Simulation summary

Calculations on GaSbAs2 (R3m) with DFT-PBEsol yield a calculated E_gap of 0.00 eV.
Calculations on ordered Ga₀.₅Al₀.₅P (#160) (-1.5% [11̄00] uniaxial strain) with PET-OMAD-S (machine-learned potential) yield an atomic volume of 20.1 Å³ per atom.
Calculations on MoSSe (P-6m2) (at 1 GPa) with PBE+D3(BJ) yield an atomic volume of 18.1 Å³ per atom.
With HSE06+D3(BJ)-ATM, we obtain for ordered Zr₀.₇₅Ti₀.₂₅Se₂ (#38) a calculated lowest direct bandgap of 1.489 eV.